Computed values

* GaP, substitutional Tc impurity at the Ga site, lowest-energy configuration for each charge state: DFT (r2SCAN) (remark: not checked against measurements) charge-state +1 relaxation volume, Fermi level pinned to the valence band edge 0.2 Å³, charge-state +1 relaxation volume, Fermi level pinned to the conduction band edge -2.9 Å³, biaxial strain coefficient of the formation energy ((001) plane, tensile strain positive) in charge state +1, Fermi energy at the valence-band maximum -1 meV/%, ∂E_form/∂ε for [110] uniaxial loading with free lateral relaxation, tensile strain positive, charge +1, Fermi energy at the VBM -1 meV/%
* InP, interstitial Au, in the most stable geometry along its diffusion pathway: hybrid DFT (HSE06) (remark: a rival form or path lies close; the same calculation in r2SCAN missed its lab check) charge-state +1 relaxation volume, Fermi level pinned to the valence band edge 19.1 Å³, charge-state +1 relaxation volume, Fermi level pinned to the conduction band edge 33.2 Å³
* 3C-SiC (F-43m), interstitial S, in the most stable geometry along its diffusion pathway: hybrid DFT (HSE06) (remark: not checked against measurements) charge-state +2 relaxation volume, Fermi level pinned to the valence band edge 20.2 Å³, charge-state +2 relaxation volume, Fermi level pinned to the conduction band edge 19.4 Å³
* MgO, complex of a substitutional F impurity at the O site and a missing O atom, in the most stable geometry along its diffusion pathway: DFT-PBEsol (remark: the pair may not be bound; not checked against measurements) charge-state +3 relaxation volume, Fermi level pinned to the valence band edge 11.2 Å³, charge-state +3 relaxation volume, Fermi level pinned to the conduction band edge 40.5 Å³
* GaN, substitutional Os impurity at the Ga site, lowest-energy configuration for each charge state: DFT (r2SCAN) (remark: not checked against measurements) charge-state +2 relaxation volume, Fermi level pinned to the valence band edge 5.6 Å³, charge-state +2 relaxation volume, Fermi level pinned to the conduction band edge 17.1 Å³, biaxial strain coefficient of the formation energy ((001) plane, tensile strain positive) in charge state +2, Fermi energy at the valence-band maximum -189 meV/%, dE_f/dε for uniaxial stress ∥ [100] (ε > 0 in tension, q = +2, EF = E_VBM, min. over orientations) -69 meV/%, maximum strain derivative of the defect formation energy over orientations, uniaxial tension along [100], charge state +2, Fermi level at the VBM -61 meV/%
* θ-Al2O3 (C2/m), Mg on Al's site next to Si on Al's site, in its lowest form at each charge: HSEsol (remark: the pair may not be bound; not checked against measurements) charge-state -2 relaxation volume, Fermi level pinned to the valence band edge 9.5 Å³, charge-state -2 relaxation volume, Fermi level pinned to the conduction band edge -4.9 Å³, biaxial strain coefficient of the formation energy ((001) plane, tensile strain positive) in charge state -2, Fermi energy at the valence-band maximum -93 meV/%, ∂E_form/∂ε for [100] uniaxial loading with free lateral relaxation, tensile strain positive, charge -2, Fermi energy at the VBM -73 meV/%
* monoclinic Ga2O3, complex of a substitutional Hf impurity at the Ga site and a substitutional Li impurity at the Ga site, lowest-energy configuration for each charge state: HSEsol (remark: not checked against measurements) charge-state +1 relaxation volume, Fermi level pinned to the valence band edge 10.0 Å³, charge-state +1 relaxation volume, Fermi level pinned to the conduction band edge 17.1 Å³
* monoclinic HfO2 (P21/c), Si on Hf's site next to Si on Hf's site, in its lowest form at each charge: hybrid DFT (HSE06) (remark: not checked against measurements) charge-state +1 relaxation volume, Fermi level pinned to the valence band edge -1.7 Å³, charge-state +1 relaxation volume, Fermi level pinned to the conduction band edge -1.6 Å³
* cubic Sc2O3 (Ia-3), complex of a substitutional F impurity at the O site and a substitutional N impurity at the O site, lowest-energy configuration for each charge state: hybrid DFT (HSE06) (remark: not checked against measurements) charge-state +1 relaxation volume, Fermi level pinned to the valence band edge 3.7 Å³, charge-state +1 relaxation volume, Fermi level pinned to the conduction band edge 5.0 Å³
* rutile GeO2 (P42/mnm), Sb on Ge's site, in its lowest form at each charge: hybrid DFT (HSE06) (remark: not checked against measurements) charge-state +1 relaxation volume, Fermi level pinned to the valence band edge 6.5 Å³, charge-state +1 relaxation volume, Fermi level pinned to the conduction band edge 15.0 Å³, biaxial strain coefficient of the formation energy ((001) plane, tensile strain positive) in charge state +1, Fermi energy at the valence-band maximum -100 meV/%, ∂E_form/∂ε for [100] uniaxial loading with free lateral relaxation, tensile strain positive, charge +1, Fermi energy at the VBM -28 meV/%
* diamond (C), complex of a substitutional Al dopant and a substitutional Si dopant, lowest-energy configuration for each charge state: hybrid DFT (HSE06) (remark: the pair may not be bound) relaxation volume ΔV_rel of the 0 charge state 17.6 Å³, biaxial strain coefficient of the formation energy, (001) plane, tensile strain positive, charge state q = 0 -909 meV/%, minimum ∂E_form/∂ε over orientations, uniaxial tension along [110] with lateral relaxation, charge state 0 -560 meV/%, highest slope of formation energy vs. tensile strain among defect orientations, uniaxial stress along [110], charge 0 -341 meV/%
* TaSi2 (P6222), complex of interstitial H and a missing Ta atom: DFT (r2SCAN) relaxation volume in a 243-site supercell -2.5 Å³, minimum interatomic distance between the defect atom and Si 1.77 angstrom, distance from the H defect atom to the center of the vacant site 1.69 angstrom, Bader net charge of the hydrogen atom forming the defect -0.55 e
* diamond cubic Si (Fd-3m), In on Si's site next to Sb on Si's site, in its lowest form at each charge: DD-r2SCAN relaxation volume ΔV_rel of the 0 charge state 22.6 Å³, biaxial strain coefficient of the formation energy, (001) plane, tensile strain positive, charge state q = 0 -176 meV/%, minimum ∂E_form/∂ε over orientations, uniaxial tension along [110] with lateral relaxation, charge state 0 -88 meV/%, highest slope of formation energy vs. tensile strain among defect orientations, uniaxial stress along [110], charge 0 -78 meV/%
* Ta4N5 (I4/m), H(i) migration, at the highest-energy saddle point for 3D diffusion, H coordinated by 2 N: DFT (r2SCAN) (remark: rough, from a coarse k-mesh) defect relaxation volume 5.1 Å³
* Au (Fm-3m), Cu solute atom at an Au lattice site, coherent TB on (111),: r2SCAN (VASP) relaxation volume at a bulk-like site far from the fault plane -5.0 Å³
* ZnO, complex of a substitutional Be impurity at the Zn site and a missing Zn atom, in the most stable geometry along its diffusion pathway: hybrid DFT (HSE06) (remark: a rival form or path lies close; not checked against measurements) charge-state -2 relaxation volume, Fermi level pinned to the valence band edge -10.6 Å³, charge-state -2 relaxation volume, Fermi level pinned to the conduction band edge -15.7 Å³
* bixbyite Y2O3, complex of a substitutional Ca impurity at the Y site and a substitutional Si impurity at the Y site, lowest-energy configuration for each charge state: DFT (r2SCAN) (remark: not checked against measurements) relaxation volume ΔV_rel of the 0 charge state -10.4 Å³, lowest (most negative or least positive) strain derivative of the formation energy among defect orientations, (001) biaxial tension, q = 0 40 meV/%, maximum dE_f/dε over defect orientations for biaxial tensile strain in the (001) plane, charge state 0 129 meV/%, minimum ∂E_form/∂ε over orientations, uniaxial tension along [110] with lateral relaxation, charge state 0 0 meV/%, highest slope of formation energy vs. tensile strain among defect orientations, uniaxial stress along [110], charge 0 54 meV/%
* A-La2O3, complex of a substitutional Ge impurity at the La site and a substitutional N impurity at the O site, lowest-energy configuration for each charge state: DFT (r2SCAN) (remark: not checked against measurements) charge-state +3 relaxation volume, Fermi level pinned to the valence band edge 6.1 Å³, charge-state +3 relaxation volume, Fermi level pinned to the conduction band edge 7.0 Å³
* AlN, complex of a substitutional Ge impurity at the Al site and a substitutional Hf impurity at the Al site, lowest-energy configuration for each charge state: DD-r2SCAN (remark: not checked against measurements) charge-state -2 relaxation volume, Fermi level pinned to the valence band edge 17.6 Å³, charge-state -2 relaxation volume, Fermi level pinned to the conduction band edge 3.6 Å³, biaxial strain coefficient of the formation energy ((001) plane, tensile strain positive) in charge state -2, Fermi energy at the valence-band maximum -524 meV/%, dE_f/dε for uniaxial stress ∥ [100] (ε > 0 in tension, q = -2, EF = E_VBM, min. over orientations) -192 meV/%, maximum strain derivative of the defect formation energy over orientations, uniaxial tension along [100], charge state -2, Fermi level at the VBM -176 meV/%
* Ge, complex of a substitutional S dopant and a substitutional Sn dopant, lowest-energy configuration for each charge state: DFT (r2SCAN) relaxation volume ΔV_rel of the 0 charge state 13.4 Å³, lowest (most negative or least positive) strain derivative of the formation energy among defect orientations, (001) biaxial tension, q = 0 -92 meV/%, maximum dE_f/dε over defect orientations for biaxial tensile strain in the (001) plane, charge state 0 -51 meV/%, minimum ∂E_form/∂ε over orientations, uniaxial tension along [110] with lateral relaxation, charge state 0 -93 meV/%, highest slope of formation energy vs. tensile strain among defect orientations, uniaxial stress along [110], charge 0 3 meV/%
* HfZrO4 (Pc), complex of a substitutional Sc impurity at the Hf site and a substitutional W impurity at the Hf site, ordered phase of the alloy, minimum-energy defect configuration at each q: hybrid DFT (HSE06) (remark: not checked against measurements) charge-state +1 relaxation volume, Fermi level pinned to the valence band edge -3.8 Å³, charge-state +1 relaxation volume, Fermi level pinned to the conduction band edge -2.0 Å³, biaxial strain coefficient of the formation energy ((001) plane, tensile strain positive) in charge state +1, Fermi energy at the valence-band maximum 59 meV/%, ∂E_form/∂ε for [100] uniaxial loading with free lateral relaxation, tensile strain positive, charge +1, Fermi energy at the VBM -19 meV/%
* ZnTe (F-43m), Co on Zn's site, in its lowest form at each charge: hybrid DFT (HSE06) (remark: not checked against measurements) charge-state -1 relaxation volume, Fermi level pinned to the valence band edge -6.4 Å³, charge-state -1 relaxation volume, Fermi level pinned to the conduction band edge -23.9 Å³, biaxial strain coefficient of the formation energy ((001) plane, tensile strain positive) in charge state -1, Fermi energy at the valence-band maximum 18 meV/%, dE_f/dε for uniaxial stress ∥ [110] (ε > 0 in tension, q = -1, EF = E_VBM, min. over orientations) 3 meV/%, maximum strain derivative of the defect formation energy over orientations, uniaxial tension along [110], charge state -1, Fermi level at the VBM 14 meV/%
* zircon-type HfSiO4, complex of a substitutional Ti impurity at the Hf site and a missing O atom, lowest-energy configuration for each charge state: DFT (r2SCAN) (remark: not checked against measurements) charge-state +1 relaxation volume, Fermi level pinned to the valence band edge -0.6 Å³, charge-state +1 relaxation volume, Fermi level pinned to the conduction band edge 3.4 Å³
* ZrB2 (P6/mmm), O migration by the interstitial mechanism, at the highest saddle for diffusion within the (001) plane, O next to 2 B: DFT (r2SCAN) (remark: rough, from a coarse k-mesh) defect relaxation volume 11.0 Å³